Computed values

Task: estimate the ωB97M-V//r2SCAN+rVV10 result for the reaction [C4H9S]* + HfCpCl3 → Cl* + [C4H9S]Hf(C5H5)Cl2 (HfCpCl3 = trichloro(cyclopentadienyl)hafnium) at a full inhibitor layer of butanethiol (bound by BuSH + OH* → C4H9S* + H2O; 3.3 per nm²) on a-HfO2 (6.7 OH/nm²) (supercell area of 1.19 nm²) (remark: not checked against measurements; from a constrained structure, not a true saddle; one patch of a glass that a learned potential made; the constraint may raise the top; the products lie above the transition state).
Answer: transition-state level, with the zero of energy at the separated reactants -0.48 eV

Q: What does optB88-vdW//r2SCAN+rVV10 give for the reaction [C6H4FN]H* + Ru(EtCp)2 → [C6H4FN]Ru(EtCp)* + EtCpH (Ru(EtCp)2 = bis(ethylcyclopentadienyl)ruthenium) at a full inhibitor layer of FC6H4NH2 (bound by FC6H4NH2 → C6H5NF* + ½ H2; 2.5 per nm²) on clean Ru(0001) (supercell area of 1.57 nm²) (remark: not checked against measurements)?
A: The transition-state level, with the zero of energy at the separated reactants is 1.57 eV, the energy barrier with respect to the adsorbed state is 2.57 eV, the reaction energy from the separated reactants to the adsorbed products is 0.91 eV and the reaction energy from the separated reactants to the separated products is 0.45 eV.

Q: What does r2SCAN+rVV10 give for the reaction Ru(tmm)(CO)3 → Ru(tmm)(CO)2* + CO* (Ru(tmm)(CO)3 = tricarbonyl(trimethylenemethane)ruthenium) at a full inhibitor layer of diethyl sulfide (bound by Et2S → C2H5S* + C2H5*; 2.2 per nm²) on TiN (100), bare (supercell area of 1.78 nm²) (remark: not checked against measurements; a higher saddle may lie on the way; an unconfirmed saddle; other bonds change too)?
A: The transition-state level, with the zero of energy at the separated reactants is 1.22 eV, the energy barrier with respect to the adsorbed state is 2.13 eV and the TS energy on the inhibited surface relative to that on the uninhibited surface, each at its best site is 1.99 eV.

Task: estimate the r2SCAN+rVV10 result for the reaction MoCl5 → MoCl4* + Cl* at a full inhibitor layer of 1-octanethiol (bound by OctSH → C8H17S* + ½ H2; 6.1 per nm²) on clean W(110) (supercell area of 1.48 nm²) (remark: not checked against measurements; the top may be a constrained point on the way into the layer).
Answer: transition-state level, with the zero of energy at the separated reactants 3.81 eV and TS energy on the inhibited surface relative to that on the uninhibited surface, each at its best site 10.57 eV

Task: estimate the r2SCAN+rVV10 result for the reaction C2F3O2* + H2O → CF3COOH + OH* at a full inhibitor layer of CF3COOH (bound by CF3COOH → C2O2F3* + ½ H2; 6.1 per nm²) on bare Cu(111) (1.48 nm² cell) (remark: this method missed its lab check on layers' densities and losses).
Answer: transition-state level, with the zero of energy at the separated reactants -0.18 eV, reaction energy from the separated reactants to the adsorbed products -0.52 eV, reaction energy from the separated reactants to the separated products 0.69 eV and desorption energy of the gaseous by-product 1.20 eV

Task: estimate the optB88-vdW//r2SCAN+rVV10 result for the reaction O-H* + SiH(NMe2)3 → O-SiH(NMe2)2* + HNMe2 (SiH(NMe2)3 = tris(dimethylamino)silane) at a full inhibitor layer of (dimethylamino)trimethylsilane (bound by SiMe3(NMe2) + H* → SiC3H9* + C2H7N; 0.7 per nm²) on methylated amorphous SiO2 (a model of SiOCH), with 2.8 Si-CH3 and 1.4 OH per nm² (1.45 nm² cell) (remark: not checked against measurements; one patch of a glass that a learned potential made; the slab may have a lower form).
Answer: transition-state level, with the zero of energy at the separated reactants 1.04 eV, energy barrier with respect to the adsorbed state 2.07 eV, TS energy on the inhibited surface relative to that on the uninhibited surface, each at its best site 1.64 eV, reaction energy from the separated reactants to the adsorbed products -0.82 eV and reaction energy from the separated reactants to the separated products -0.50 eV